Ga4Te3 [Pnnm] was studied in r2SCAN+rVV10, where its electron DOS effective mass equals 0.39 m_0, its conduction band effective density of states Nc at 300 K equals 6.1e+18 cm⁻³, its ΔE to next CB equals 0.13 eV, its mh equals 0.22 m_0, its valence band DOS mass equals 0.38 m_0 and its effective density of states in the valence band at 300 K equals 5.9e+18 cm⁻³.